r2SCAN with semicore states predicts that an In atom (bonded to 5 O at 2.09 to 2.13 Å) in a-InGaZnO₄ cooled at a rate of 270 × 10¹² K/s (defect-free, quenched sample 7) (remark: such values missed their lab check, which had only other elements; a learned potential made the glass) has a quadrupole coupling C_Q of ¹¹⁵In of 274 MHz.
LAK on r2SCAN geometries predicts that an In atom (bonded to 6 O; 3.94 Å from the defect) at an O vacancy holding two H (charge +2; as one H on metal and a hydroxyl; the missing O was bonded to 3 In and 1 Zn; nearest metals Zn at 1.9 Å, In at 2.1 Å, In at 2.2 Å, In at 2.4 Å and In at 3.6 Å) in amorphous In-Ga-Zn-O (In:Ga:Zn = 4:1:1) (remark: such values missed their lab check, which had only other elements; a learned potential made the glass) has a quadrupole coupling C_Q of ¹¹⁵In of 146 MHz.